Computed values

rubidium potassium manganese fluoride (RbKMnF6) (space group F-43m), (110) slab, thickness t = 5.9 Å / r2SCAN+rVV10 (remark: doubtful: it includes the strain energy of another functional's geometry) / γ_surf: 0.24 J/m2
palladium nickel antimonide (Pd2NiSb6) (space group P-31m), (10-10) slab, thickness t = 11.4 Å / r2SCAN+rVV10 (remark: doubtful: it includes the strain energy of another functional's geometry) / γ_surf: 0.92 J/m2
indium selenide (In2Se) (space group P63/mmc), (0001) slab, thickness t = 16.9 Å / LDA (remark: doubtful: it includes the strain energy of another functional's geometry) / γ_surf: 0.37 J/m2
calcium lead bromide (Ca2PbBr6) (space group P-31m), (10-10) slab, thickness t = 6.3 Å / LDA (remark: doubtful: it includes the strain energy of another functional's geometry) / γ_surf: 0.47 J/m2